DFT results

| Formula | Space group | Functional | Result |
|---|---|---|---|
| Zn2VO5H | Pnma, No. 62 | HSE | calculated E_g^dir 4.36 eV; calculated band gap including spin-orbit coupling 4.36 eV |
| La-Ru-Rh compound La6RuRh | R-3, No. 148 | r²SCAN | volume-normalised absorption cross-section of a small spherical particle in water over 400–700 nm 18 μm²/μm³; volume-normalised absorption cross-section of a small spherical particle in water over 700–1350 nm 4.9 μm²/μm³ |
| Tb-Ni-Zn compound Tb2Ni2Zn | Immm, No. 71 | r²SCAN | ε″ (interband, 0.5 eV) 44; ε″ (interband, 0.75 eV) 45; ε″ (interband, 1 eV) 39; ε″ (interband, 1.25 eV) 32; ε″ (interband, 1.5 eV) 23; ε″ (interband, 2 eV) 21 |
| Mg-Zn-Ga compound Mg4ZnGa | R-3m, No. 166 | r²SCAN | volume-normalised absorption cross-section of a small spherical particle in water over 400–700 nm 15 μm²/μm³; volume-normalised absorption cross-section of a small spherical particle in water over 700–1350 nm 4.3 μm²/μm³ |
| La2GaGe | P21/m | r²SCAN | average volume per atom 27.6 Å^3/atom |
| LaSiBr | P-3m1 | r2SCAN+rVV10 | average volume per atom 27.5 Å^3/atom |
| Ti2VC2 (titanium vanadium carbide) | Cmcm, No. 63 | r²SCAN | bulk modulus B 238 GPa |
| D019 Fe3Sn | P63/mmc | r²SCAN | mean imaginary part of the interband dielectric function from 800 to 2500 nm 30 |